DFT results

RbHf2Br9 in P2/c | r2SCAN+rVV10 | E_f: -1.68 eV/atom